Computed values

formula & space group & functional & result \\
\hline
C₁₀H₁₃NO & P2₁, no. 4 & r2SCAN+SOC & valence-band spin-splitting energy 0.00 meV; spin splitting of the conduction band 0.00 meV \\
C14H20BN & P21/m & r2SCAN+SOC & valence-band spin-splitting energy 0.00 meV; valence-band spin-splitting coefficient α 0.00 eV Å; spin splitting of the conduction band 0.00 meV; spin-splitting strength α in the conduction band 0.00 eV Å \\